Formula	Space group	System	Method	Remark	Magnetization M [μ_B/atom]
Ga$_{4}$Co$_{3}$Mn	P4/mmm	(110) face, 5.9 Å thick layer	hybrid DFT (HSE06)	doubtful	1.11
BaCoSeSO8	Cm	-	B3PW91	-	0.25
Ni$_{5}$Ru	Pmmn	(010) face, 15.0 Å thick layer	r2SCAN+rVV10	-	0.94
Ni2AuCu	P4mm	(110) surface, 7.7 Å film	WC	-	0.28
CrFrSe$_{2}$	R3m	(11$\bar{2}$0) face, 3.9 Å thick layer	DFT (PBEsol)	-	0.75
CoTaZrSi$_{2}$	I$\bar{4}$m2	(100) face, 5.7 Å thick layer	DFT (r2SCAN)	-	0.26
Cu$_{4}$PtCo	P$\bar{3}$m1	(11$\bar{2}$0) face, 7.8 Å thick layer	r2SCAN+rVV10	-	0.29
Np$_{3}$YSb$_{4}$	Pm$\bar{3}$m	-	PBEsol+SOC	-	1.30
Ga$_{2}$Ni$_{3}$Mn	P$\bar{3}$m1	(10$\bar{1}$0) face, 7.0 Å thick layer	DFT (r2SCAN)	-	0.78
Ni$_{5}$O$_{8}$	C2/m	-	PBEsol+SOC	not the ground state	0.28
ZnPt$_{2}$Fe	P4/mmm	(110) face, 5.9 Å thick layer	DFT (PBEsol)	-	0.91
ZnIrMnTi	F$\bar{4}$3m	-	DFT (r2SCAN)	-	0.94
Ti5Mn4Co	P4/mmm	(110) surface, 8.3 Å film	BLYP	doubtful	0.49
Ga$_{2}$Co$_{5}$Mn	I4/mmm	(100) face, 6.0 Å thick layer	hybrid DFT (HSE06)	-	1.62
BaSrFe₄Se₈	P4/m	-	TM	not the ground state	0.86
Co2AlSi	-	(110) film, about 8 Å thick (on the ordered crystal's own axes), with Ga for the outermost Al	hybrid DFT (HSE06)	-	0.44